Q: What does TASK on r2SCAN geometries give for the (111) intrinsic stacking fault in ZnS (F-43m) (repeated every 44 Å) (remark: not checked against measurements; a shift away from the gap comes only from the repetition)?
A: The calculated band gap reduction is -0.009 eV, the valence band edge shift with respect to the perfect crystal is 0.004 eV and the E_CBM − E_CBM(perfect crystal) is 0.014 eV.

Task: estimate the r²SCAN result for the (110) antiphase boundary in InP (F-43m) (after sliding sideways from the ideal structure, under 3% tensile strain along the plane's normal, counting the work against that constant stress, repeated every 30 Å) (remark: not checked against measurements).
Answer: calculated band gap reduction 0.325 eV, valence band edge shift with respect to the perfect crystal 0.291 eV and E_CBM − E_CBM(perfect crystal) -0.034 eV

Q: What does HSE06 on r2SCAN geometries give for the I1 stacking fault on (0001) in AlN (P63mc) (under 2% tensile biaxial strain in the plane, repeated every 52 Å) (remark: not checked against measurements)?
A: The calculated band gap reduction is 0.085 eV, the valence band edge shift with respect to the perfect crystal is 0.023 eV, the E_CBM − E_CBM(perfect crystal) is -0.063 eV and the calculated Eg without the fault is 5.167 eV.

Q: What does HSE06 on r2SCAN geometries give for the intrinsic stacking fault on (111) in SiC (F-43m) (under 2% tensile biaxial strain in the plane, repeated every 50 Å) (remark: not checked against measurements; a shift away from the gap comes only from the repetition; not converged with the faults' spacing)?
A: The calculated band gap reduction is -0.003 eV, the valence band edge shift with respect to the perfect crystal is 0.015 eV and the E_CBM − E_CBM(perfect crystal) is 0.018 eV.

Task: estimate the TASK on r2SCAN geometries result for the (0001) intrinsic stacking fault with ...ABABCACA... stacking in GaN (P6_3mc) (repeated every 52 Å) (remark: not checked against measurements).
Answer: calculated band gap reduction 0.089 eV, valence band edge shift with respect to the perfect crystal 0.046 eV and E_CBM − E_CBM(perfect crystal) -0.043 eV

Q: What does r²SCAN give for the extrinsic stacking fault on (111) in GaSb (F-43m) (repeated every 57 Å) (remark: not checked against measurements; a shift away from the gap comes only from the repetition)?
A: The calculated band gap reduction is 0.009 eV, the valence band edge shift with respect to the perfect crystal is 0.021 eV and the E_CBM − E_CBM(perfect crystal) is 0.012 eV.

Task: estimate the HSE06 on r2SCAN geometries result for the (0001) extrinsic stacking fault in GaAs (P6_3mc) (repeated every 56 Å) (remark: a shift away from the gap comes only from the repetition; may be wrong, to judge by measurements).
Answer: calculated band gap reduction 0.004 eV, valence band edge shift with respect to the perfect crystal -0.011 eV and E_CBM − E_CBM(perfect crystal) -0.015 eV

Q: What does r²SCAN give for the (111) extrinsic stacking fault in AlAs (F-43m) (repeated every 52 Å) (remark: not checked against measurements; a shift away from the gap comes only from the repetition)?
A: The calculated band gap reduction is -0.009 eV, the valence band edge shift with respect to the perfect crystal is 0.020 eV and the E_CBM − E_CBM(perfect crystal) is 0.029 eV.

Q: What does r²SCAN give for the (110) antiphase boundary in BAs (F-43m) (after sliding sideways from the ideal structure, under 2% tensile biaxial strain in the plane, repeated every 30 Å) (remark: not checked against measurements)?
A: The calculated band gap reduction is 0.307 eV, the valence band edge shift with respect to the perfect crystal is 0.016 eV and the E_CBM − E_CBM(perfect crystal) is -0.291 eV.

Task: estimate the TASK on r2SCAN geometries result for the (0001) intrinsic stacking fault with ...ABABCACA... stacking in InN (P6_3mc) (repeated every 52 Å) (remark: not checked against measurements).
Answer: calculated band gap reduction 0.086 eV, valence band edge shift with respect to the perfect crystal 0.051 eV and E_CBM − E_CBM(perfect crystal) -0.035 eV

Task: estimate the TASK on r2SCAN geometries result for the twinned slab bounded by two (111) twin boundaries three interplanar spacings apart in Ge (Fd-3m) (both faces together, repeated every 59 Å) (remark: not checked against measurements).
Answer: calculated band gap reduction 0.070 eV, valence band edge shift with respect to the perfect crystal 0.028 eV and E_CBM − E_CBM(perfect crystal) -0.041 eV

Task: estimate the HSE06 on r2SCAN geometries result for the (0001) intrinsic stacking fault with ...ABABCACA... stacking in Si (P6_3/mmc) (repeated every 51 Å) (remark: a shift away from the gap comes only from the repetition).
Answer: calculated band gap reduction -0.019 eV, valence band edge shift with respect to the perfect crystal -0.019 eV and E_CBM − E_CBM(perfect crystal) 0.001 eV